Computed values

Compound, Symmetry, Theory, Result, experimental value
CaCu₂Al, R3̄m, "phonons alone in r2SCAN, at 300 K", conduction-electron mean free path at 300 K calculated with r2SCAN plus any correction for spin-orbit interaction 7.2 nm; intrinsic (phonon-limited) resistivity ρ at 300 K 21.74 uOhm cm, -
SrMg₃Zn₂, P6/mmm, "phonons alone in r2SCAN, at 300 K", "conduction-electron mean free path at 300 K calculated with r2SCAN plus any correction for spin-orbit interaction 8.5 nm; r2SCAN electron-phonon resistivity at 300 K, SOC-corrected where applicable 19.69 uOhm cm", -
ScZr2C3, C2/m, "phonons alone in r2SCAN, at 300 K", conduction-electron mean free path at 300 K calculated with r2SCAN plus any correction for spin-orbit interaction 4.4 nm; intrinsic (phonon-limited) resistivity ρ at 300 K 81.94 uOhm cm, -
Cu₇Zn₂Al, Amm2, "phonons alone in r2SCAN, at 300 K", conduction-electron mean free path at 300 K calculated with r2SCAN plus any correction for spin-orbit interaction 20.6 nm; intrinsic (phonon-limited) resistivity ρ at 300 K 4.41 uOhm cm, -
Sc₂TiN₃, I4/mmm, "phonons alone in r2SCAN, at 300 K", "conduction-electron mean free path at 300 K calculated with r2SCAN plus any correction for spin-orbit interaction 8.4 nm; r2SCAN electron-phonon resistivity at 300 K, SOC-corrected where applicable 18.55 uOhm cm", -
bcc calcium, -, "phonons alone in r2SCAN, at 300 K", "conduction-electron mean free path at 300 K calculated with r2SCAN plus any correction for spin-orbit interaction 15.7 nm; r2SCAN electron-phonon resistivity at 300 K, SOC-corrected where applicable 9.06 uOhm cm", -
C14 Laves phase MgZn₂, -, "phonons alone in r2SCAN, at 300 K", conduction-electron mean free path at 300 K calculated with r2SCAN plus any correction for spin-orbit interaction 15.7 nm; intrinsic (phonon-limited) resistivity ρ at 300 K 11.80 uOhm cm, resistivity = 15.9 μΩ cm
Ba8Rh2Pt, C2/m, "the Boltzmann equation for a metal (on r2SCAN's electron-phonon coupling, with PBEsol's spin-orbit correction)", "conduction-electron mean free path at 300 K calculated with r2SCAN plus any correction for spin-orbit interaction 6.4 nm; intrinsic (phonon-limited) resistivity ρ at 300 K 77.23 uOhm cm; electrical resistivity of a square nanowire 8 nm wide at 300 K (r2SCAN, with any SOC correction) 133.8 uOhm cm; τ_Drude (300 K, r2SCAN, SOC-corrected where applicable) 18.5 fs; r2SCAN electrical resistivity anisotropy ratio (max/min, including any SOC correction) 1.57; electrical resistivity due to phonon scattering at 300 K in the direction of highest conductivity (r²SCAN plus any spin-orbit coupling correction) 59.07 uOhm cm", -
CoNi₂Ga₂Ge, Ama2, "phonons alone in r2SCAN, at 300 K", "conduction-electron mean free path at 300 K calculated with r2SCAN plus any correction for spin-orbit interaction 12.1 nm; r2SCAN electron-phonon resistivity at 300 K, SOC-corrected where applicable 13.05 uOhm cm", -
YAu₈Al₄, I4/mmm, "the Boltzmann equation for a metal (on r2SCAN's electron-phonon coupling, with PBEsol's spin-orbit correction)", "conduction-electron mean free path at 300 K calculated with r2SCAN plus any correction for spin-orbit interaction 4.2 nm; intrinsic (phonon-limited) resistivity ρ at 300 K 40.62 uOhm cm; electrical resistivity of a square nanowire 8 nm wide at 300 K (r2SCAN, with any SOC correction) 41.0 uOhm cm; τ_Drude (300 K, r2SCAN, SOC-corrected where applicable) 5.9 fs; r2SCAN electrical resistivity anisotropy ratio (max/min, including any SOC correction) 1.59; electrical resistivity due to phonon scattering at 300 K in the direction of highest conductivity (r²SCAN plus any spin-orbit coupling correction) 30.53 uOhm cm", -
Cr3Tc2C4, P63/mmc, "phonons alone in r2SCAN, at 300 K", conduction-electron mean free path at 300 K calculated with r2SCAN plus any correction for spin-orbit interaction 9.1 nm; intrinsic (phonon-limited) resistivity ρ at 300 K 13.06 uOhm cm, -
Cu₃Si₂, R3̄m, "phonons alone in r2SCAN, at 300 K", conduction-electron mean free path at 300 K calculated with r2SCAN plus any correction for spin-orbit interaction 10.6 nm; intrinsic (phonon-limited) resistivity ρ at 300 K 10.26 uOhm cm, -
Rh2Si, Pnma, "phonons alone in r2SCAN, at 300 K", conduction-electron mean free path at 300 K calculated with r2SCAN plus any correction for spin-orbit interaction 3.2 nm; intrinsic (phonon-limited) resistivity ρ at 300 K 53.91 uOhm cm, -